DFT results

With r2SCAN+D3(BJ)-ATM, we obtain for a neutral vacancy on the selenium sublattice (site 1 of 2) in ordered CdS₀.₂₅Se₀.₇₅ (C2/m) (32-atom cell) a density of states N(E) averaged over approximately E_F ± 0.4 eV of 0.110 states/eV per atom. Calculations on YNb₂B₆ (101̄0) (P6/mmm) (18.8 Å film) with GGA-PBEsol yield a surface energy γ of 3.94 J/m^2. Calculations on the (110) surface of TiTa2Nb2 (C2/m) (8.7 Å film) with HSE yield a theoretical E_g of 0.00 eV. Calculations on Rh₃Zn (I4/mmm) with mBEEF yield a density of states N(E) averaged over approximately E_F ± 0.4 eV of 0.765 states/eV per atom. Calculations on Ca₂BiPO₆ (Cmc2₁) with OFR2 yield an enthalpy of formation of -2.54 eV/atom. With HSE12s, we obtain for LiCl (112̄0) (P6₃/mmc) (10.6 Å film) a theoretical E_g of 7.47 eV. Experimentally, bulk LiCl (rock salt, Fm-3m) has a band gap of 9.4 eV (mostly low-temperature values). Calculations on a neutral Cd vacancy (next to 4 Te) in Cd3Zn5S2Te6 (Cm) (32-atom cell) with r²SCAN yield a mean outward relaxation of the nearest neighbours around the defect of -0.262 angstrom and a largest displacement magnitude among host-lattice atoms of 0.373 angstrom. Calculations on the (110) surface of Ti3Ru (P4/mmm) (8.6 Å film) with HSE yield an E_vac − E_F of 4.09 eV. With GGA-PBEsol, we obtain for sodium at the tungsten position in WRh₃ (P6₃/mmc) (1 in 6) a density of states N(E) averaged over approximately E_F ± 0.4 eV of 0.724 states/eV per atom. With r2SCAN-L, we obtain for the (100) surface of CsLi2Sb (Pmmn) (19.1 Å film) (remark: doubtful: it includes the strain energy of another functional's geometry) a surface energy γ of 0.47 J/m^2. Calculations on CoGe₂ (100) (C2/m) (7.2 Å film) with LDA yield a density of states N(E) averaged over approximately E_F ± 0.2 eV of 0.562 states/eV per atom. With GGA-PBEsol, we obtain for La2H5 (I41/amd) an a-axis lattice constant of 5.509 angstrom, a lattice parameter c of 11.23 angstrom, a density of 5.511 g/cm³, a mean nearest-neighbour distance of 2.388 angstrom and a separation of the closest pair of atoms of 2.376 angstrom. Calculations on the (11-20) surface of Zn2InSb2 (P-3m1) (6.5 Å film) with SevenNet-0 (machine-learned potential) yield a surface energy γ of 0.30 J/m^2. With PET-OMAD-S (machine-learned potential), we obtain for ordered In₀.₅Al₀.₅P₀.₅As₀.₅ (010) (Cm) (6.1 Å film) a surface energy γ of 0.76 J/m^2. With r²SCAN, we obtain for a neutral vacancy on the sulfur sublattice (8-fold site) in Cu₄TlS₃ (P4/mmm) (32-atom cell) a mean outward relaxation of the nearest neighbours around the defect of -0.208 angstrom and a largest displacement magnitude among host-lattice atoms of 0.219 angstrom. With r²SCAN, we obtain for Al substituting for Si (4-fold site) in La2Cu4ZnSi3 (C222) (1 in 9) a density of states N(E) averaged over approximately E_F ± 0.4 eV of 0.414 states/eV per atom. Calculations on ordered Bi₂S₂.₅Se₀.₅ (010) (C2/m) (4.0 Å film) with HSE yield a theoretical E_g of 2.10 eV. With mBEEF, we obtain for Ni₃AlAg₂Cu₉ (Cm) a density of states N(E) averaged over approximately E_F ± 0.4 eV of 0.427 states/eV per atom, a spin polarisation in the vicinity of the Fermi level of -19.51 % and a maximum local spin moment of 0.442 μ_B. Calculations on a neutral Ba vacancy in Ba2RuN2 (I4/mmm) (25-atom cell) with HSE yield a theoretical largest energy gap near the Fermi level of 1.233 eV and a theoretical gap between the highest occupied and lowest unoccupied levels of 0.020 eV. With HISS, we obtain for VRh₂Ga (I4/mmm) a theoretical E_g of 0.00 eV. With GGA-PBEsol, we obtain for the (10-10) surface of UCoAl (P-62m) (5.6 Å film) a surface energy γ of 2.11 J/m^2. With optB88-vdW, we obtain for a (110) film of Ru4RhAl5 (about 9 Å thick ({310} on the underlying cubic axes), with Ga for the outermost Al) a density of states N(E) averaged over approximately E_F ± 0.2 eV of 0.850 states/eV per atom. Calculations on ruthenium at the iron position in D019 Fe₃Ge (1 in 18) with GGA-PBEsol yield an a-axis lattice constant of 5.076 angstrom, a lattice parameter c of 4.158 angstrom, a mean distance between the dopant and its 12 nearest neighbours of 2.575 angstrom and a ΔV_atom/V_atom of 1.447 %. Calculations on tantalum at the titanium position (site 3 of 3) in Ti₃PtSi₄ (Pm) (1 in 12) with HSE yield a density of states N(E) averaged over approximately E_F ± 0.4 eV of 0.407 states/eV per atom.